Simulation summary

According to rev-vdW-DF2//r2SCAN+rVV10, the reaction Hf-O-H* + Sn(NMe2)4 → Hf-O-Sn(NMe2)3* + HNMe2 (next cycle's ligand exchange; following O-H* + HfCl4 → O-HfCl3* + HCl and then O-HfCl3* + H2O → O-HfCl2(OH)* + HCl and then O-HfCl2(OH)* + H2O → O-HfCl(OH)2* + HCl and then O-HfCl(OH)2* + H2O → O-Hf(OH)3* + HCl; the grafted Hf is bonded to one O and one OH of the surface) on SiO2(101) surface (α-cristobalite) bearing 4.9 OH/nm² as single silanols (1.63 nm² cell) (remark: r2SCAN+rVV10 missed its lab check on barriers) has an activation barrier (from the adsorbed state) of 0.03 eV, a transition-state energy (relative to the separated reactants) of -1.39 eV, a reverse barrier (from the adsorbed products) of 0.64 eV and an overall barrier (largest rise from any state to a later one, desorption included) of 1.08 eV.
According to optB88-vdW//r2SCAN+rVV10, the reaction MoCp2H2 → MoH(C5H5)2* + H* (opening one of the surface's Si-Si bonds; MoCp2H2 = bis(cyclopentadienyl)dihydridomolybdenum) on dimerized Si(100)-(2×1) surface saturated with one H atom per dimer atom (1.18 nm² cell) (remark: r2SCAN+rVV10 missed its lab check on barriers) has an activation barrier (from the adsorbed state) of 1.51 eV and a transition-state energy (relative to the separated reactants) of 0.85 eV.